Within r2SCAN, TiNb2O7 (titanium niobate) (space group No. 8) is found to have an energy separation between the two highest valence bands of 0.04 eV.
Within r2SCAN, Ca2TmBiO6 (space group R3) is found to have an energy separation between the two highest valence bands of 0.00 eV.
RbLaSi(CN2)4 (space group I-4) was studied in r2SCAN, where its energy separation between the two highest valence bands equals 0.15 eV.
C11H8O4 (space group No. 2) was studied in r²SCAN+rVV10, where its energy separation between the two highest valence bands equals 0.12 eV.
Within r²SCAN+rVV10, KHgF (space group No. 129) is found to have an energy separation between the two highest valence bands of 0.00 eV.
Tl2TeS8 (space group No. 2) was studied in r²SCAN+rVV10, where its energy separation between the two highest valence bands equals 0.51 eV.
NaHgIF2 (space group No. 11) was studied in r²SCAN+rVV10, where its energy separation between the two highest valence bands equals 0.08 eV.
Within r²SCAN+rVV10, Li2InGaTe4 (space group I-4) is found to have an energy separation between the two highest valence bands of 0.06 eV.